PW6B95-D3(BJ)//ωB97X-D3(BJ) predicts that an intermediate species formed as TaI5 and N2H4 undergo gas-phase protonolysis to Ta(NH2NH)I4 and HI (singlet electronic state, H still bonded to N and Ta newly bonded to N, no other reacting bonds present) (remark: not checked against measurements) has an enthalpy change from the free reactants at 298 K of -65.6 kJ mol⁻¹. r²SCAN gives GaN (P63mc) at a doping level of 1.2×10²¹ cm⁻³ (2.78% substitution of Ga by Mg) (periodic dopants in the neutral charge state, lattice vectors of the r2SCAN-relaxed undoped host, spin-orbit effects omitted) (remark: not checked against measurements) an rms hole–impurity matrix element times supercell volume at momentum transfer 0.61 Å⁻¹, 0.17 eV from the band edge of 27 eV Å³. rev-vdW-DF2//r2SCAN+rVV10 predicts that the etch step (*O)3Si(OH) + HF(g) + H2O(g) → (*O)3SiF + H2O(g) + H2O(g) (HF replacing OH, with H2O as the proton's relay) on non-crystalline SiO2 with free OH at an areal density of 1.4 nm⁻² (initial d(Si-O) = 1.62, 1.64, 1.64, 1.66 Å at the reacting Si, 1.62 Å bond broken, cell area 1.45 nm²) (remark: r2SCAN+rVV10 missed its lab check on barriers; a lower adsorbed state, with the proton already passed, may exist; one patch of a glass that a learned potential made; one site of one small amorphous model; other bonds change too; the surface is metastable, as it has a lower form) has an activation barrier relative to the adsorbed reactants of 0.62 eV. r2SCAN ΔSCF gives a Zn atom (neighbours O at 1.96, 2.02 and 2.03 Å; H at 1.61 Å; nearest metal Zn at 2.65 Å; 1.61 Å from the defect) at an O vacancy holding one H (charge -1; as H on metal; the missing O was bonded to 2 In, 1 Ga and 1 Zn; nearest metals In at 1.3 Å, In at 2.1 Å, Ga at 2.3 Å, Zn at 2.7 Å and Ga at 3.4 Å) in a-InGaZnO4 (cooling rate 3 K/ps) (remark: not checked against measurements; a learned potential made the glass; metals trap two of the electrons, and in HSE06 such forms are almost never as stable as charge +1; without the cell's charged background, about 0.2 eV higher per unit of positive charge) a XPS chemical shift ΔEb of the Zn 2p level relative to its mean in the defect-free film of 0.25 eV. transition-state theory on HSE06-D3(BJ)//r2SCAN+rVV10 gives MoCl5 adsorbed on a full inhibitor layer of octylphosphonic acid (bound by OctPO3H2 + NH2* → PC8H18O3* + NH3; 4.3 per nm²), less one molecule per cell, on non-crystalline Si3N4 with 4.3 surface NH2 and 4.3 surface NH per square nanometer (1.16 nm² supercell, gas pressure 10 Pa) (remark: not checked against measurements; one patch of a glass that a learned potential made; the reference layer relaxed to a lower form; the slab has a lower form; with estimated vibrations) a log10 θeq of the intact molecule at 400 °C, neglecting reactions of -8.6. r²SCAN predicts that an As atom occupying an O lattice site in β-Ga2O3 (No. 12) (O site in a shell of 3 Ga, mean radius 1.91 Å, charge states +2 and +1 with net moments of 1 μB and 0 μB respectively, the +1 state being metastable) (remark: one charge is never the lowest (negative U); the host also self-traps holes; such energies were too low in their lab check) has a vertical optical emission energy, defect to valence band, charge +1 before capture of 0.41 eV and a vertical hole photoionization energy of the defect in charge state +2 of 2.43 eV. RPBE ΔSCF on r2SCAN+rVV10 geometries predicts that a surface Ru atom (bonded to H and 9 Ru, and to C of the adsorbate; 0.1 Å above the adsorbate-free surface's top heavy atom) beside the adsorbed product of the step RuCp2 → C10H9Ru* + H* (RuCp2 dissociates at a C-H bond of a ring) on clean Ru(0001) surface (θ = 0.99 nm⁻²) (remark: its lab check passed, but had no case like this; the product may have lower forms) has a Ru 3d5/2 core-level binding energy relative to EF (calibrated against one experimental peak) of 279.85 eV and a Ru 3d5/2 CLS relative to the substrate component of -0.15 eV. r2SCAN-D4//PBE0-D3(BJ) gives the gas-phase reaction Rh(acac)(chd) + NH3 → Rh(NH2)(chd) + Hacac (acac: acetylacetonato, chd: 1,3-cyclohexadiene) (remark: not checked against measurements) a reaction enthalpy ΔHr at T = 298 K of 132.3 kJ mol⁻¹. LAK ΔSCF on r2SCAN geometries predicts that an O atom (neighbours Ga at 1.82 Å (which has 4 O), In at 2.12 Å (6 O), Zn at 2.14 Å (5 O); 3.02 Å from the defect) at an O vacancy holding one H (charge +1; as H on metal; the missing O was bonded to 2 In and 1 Ga; nearest metals In at 2.1 Å, In at 2.1 Å, Ga at 2.8 Å, Zn at 3.7 Å and Ga at 3.9 Å) in non-crystalline In–Ga–Zn oxide with [In]:[Ga]:[Zn] = 2:1:1 (remark: not checked against measurements; a learned potential made the glass; includes a lasting rearrangement of the glass; without the cell's charged background, about 0.2 eV higher per unit of positive charge) has a XPS chemical shift ΔEb of the O 1s level relative to its mean in the defect-free film of -0.51 eV. PBE0-D3(BJ)//ωB97X-D3(BJ) gives gaseous RuOCl2 (name: dichlorooxoruthenium) (remark: a ground state's spin is unsure) an E(triplet) − E(singlet) of 0.05 eV. scalar-relativistic MP2 gives an isolated pair of neutral Ni and Rh atoms (lowest electronic state found, head-on collision, by centre-of-mass energy) (remark: not checked against measurements; far from CCSD(T), as second order isn't enough) an internuclear separation at closest approach for E = 3 eV of 1.558 Å and an internuclear separation at closest approach for E = 10 eV of 1.439 Å. r²SCAN gives the bcc Mo Σ19 (116)[1-10] symmetric tilt grain boundary containing Zn (Mo-site substitution at the site of greatest compression, GB area per solute 0.61 nm²) (remark: this method missed its lab check) a segregation energy from substitutional solution in bulk molybdenum (negative when the solute is bound) of -1.02 eV. scalar-relativistic ωB97M-V predicts that a free pair of neutral chromium and bismuth atoms (lowest state found, referenced to the free atoms) (remark: not checked against measurements) has an interaction energy at a separation of 0.3 Å of 10992.6 eV, an interaction energy at a separation of 0.35 Å of 7288.5 eV, an interaction energy at a separation of 0.4 Å of 4982.9 eV, an interaction energy at a separation of 0.45 Å of 3531.8 eV, an interaction energy at a separation of 0.5 Å of 2571.4 eV and an interaction energy at a separation of 0.6 Å of 1409.0 eV. optB88-vdW//r2SCAN+rVV10 predicts that the reaction HfCp(NMe2)3 → C11H22HfN3* + H* (by C-H scission; HfCp(NMe2)3 = (cyclopentadienyl)tris(dimethylamido)hafnium) at a full inhibitor layer of CF3COOH (bound by CF3COOH → C2OF3* + O* + ½ H2; 3.4 per nm²) on bare W(110) (1.48 nm² cell) (remark: not checked against measurements) has a ΔE‡ relative to the separated reactants of -1.56 eV and a transition-state energy difference between the inhibited and uninhibited surfaces (inhibited − uninhibited, each at its best site) of 0.96 eV. PBE0-D3(BJ)/SMD//B3LYP-D4 with no outer waters predicts that the aqueous conversion of [Hg(C2H7NO)(H2O)3]²⁺ (roughly trigonal bipyramidal, singlet, ligand bound by 1 alcohol OH and 1 amine N, protonated at coordinated alcohol O) to [Hg(C2H7NO)(H2O)4]²⁺ (square pyramidal, singlet, ligand bound by 1 amine N, protonated at alcohol O) (balanced by liquid water; ligand, in any protonation state: ethanolamine) (remark: not checked against measurements) has a Gibbs energy change under standard-state conditions at 25 °C of 8.8 kJ mol⁻¹. r2SCAN-D4/SMD//B3LYP-D4 with no outer waters gives the aqueous equilibrium [Ir(NH3)5(H2O)]³⁺ + NH3 ⇌ [Ir(NH3)6]³⁺ + H2O (remark: the same calculation in ωB97M-V/SMD missed its lab check; the method's mean absolute error on like measurements is 8.8 log units) a log K for binding at 25 °C of 11.4.